Simulation summary

crystal & case & theory & remark & Arrhenius activation energy of the surface reaction starting from the adsorbed state at 250 °C [eV] & log10 of the prefactor of the reaction from the adsorbed state in s⁻¹ at 250 °C & log10 of the first-order rate constant for reaction of the adsorbed species, in s⁻¹, at 250 °C & log10 of the back-reaction rate constant in s⁻¹ at 250 °C & log10 of the reaction probability at 250 °C \\
\hline
methylated a-SiO$_2$ (SiOCH model) with 2.8 Si-CH$_3$ and 1.4 OH per nm² & reaction O-H* + Hf(NMe2)4 → O-Hf(NMe2)3* + HNMe2 (Hf(NMe2)4 = tetrakis(dimethylamido)hafnium) at a full inhibitor layer of bis(dimethylamino)dimethylsilane (bound by SiMe2(NMe2)2 + H* → SiC4H12N* + C2H7N; 0.7 per nm²), at a gas pressure of 10 Pa, in a 1.45 nm² simulation cell & transition-state theory on r2SCAN+rVV10 & not checked against measurements; from a constrained structure, not a true saddle; one patch of a glass that a learned potential made; the slab may have a lower form; the top may be a constrained point on the way into the layer; with estimated vibrations & 0.56 & 9.9 & 4.6 & -1.2 & -7.8 \\